Computed values

Task: estimate the PBEsol result for atomic O_ads on the (111) face of cobalt metal in Fm-3m (unreconstructed (332) vicinal face with 11.3 Å terraces, close-packed B ledges (triangular microfacets) decorated with one oxygen atom per 7.3 Å, each attached to 1 Co of the ledge's top edge).
Answer: height relative to the unrelaxed step edge 1.39 Å, Δx from the unrelaxed step edge (+x towards the lower terrace) 0.78 Å and minimum O-Co distance 1.61 Å

Q: What does PBEsol give for the zinc impurity atom on the (100) facet of copper in Fm-3m (substitutional Zn on a step-edge Cu site of unreconstructed vicinal (9 -1 1), 11.4 Å wide terraces, one Zn every 7.6 Å along the [011] step direction)?
A: The height relative to the unrelaxed step edge is -0.01 Å, the Δx from the unrelaxed step edge (+x towards the lower terrace) is -0.02 Å and the minimum Zn-Cu distance is 2.51 Å.